Formula, Space group, Theory, Remark, Result
InIr2Th2, "P4/mbm, no. 127", r2SCAN, -, magnetic moment per atom 0.0 Bohr magnetons per atom
H4ThY(112) slab, "P4/mmm, no. 123", r2SCAN+rVV10, -, electron work function 2.4 eV
"InSe containing 10^16.55 Zn atoms/cm³, grown at 550 °C and anion richness 1 (0 = anion-poor, 1 = anion-rich)", -, VASP (PBEsol with hybrid band edges), "in holes, at the solubility limit", log10 of the doping limit in cm⁻³ 1.952
"HfO2:Zr (3.2 nm, uncomplexed Zr) on SiO2 (1.6 nm)", -, HSE06 trap levels in a Markov noise model with charge-sheet steps, -, log10(RTN/µV) 2.29
Au-segregated Σ11 (113) Al GB, -, our DFT code (PBE), -, excess energy per unit grain boundary area 0.201 J m⁻²; work of separation 1.57 J m⁻²; energy of segregation of the least tightly bound solute -0.087 eV; GB expansion 0.604 angstrom
O6SbSr2Y, "C2/m, no. 12", HSE06, -, "calculated smallest direct band-gap energy Eg,dir 5.81 eV"
CsTeF5, Pnma, DD-r2SCANH with spin-orbit coupling, -, calculated VBM–CBM gap 9.2 eV
CsGe2Pt2, "I4/mmm, no. 139", PBE, -, cell volume per atom 26 Å³ per atom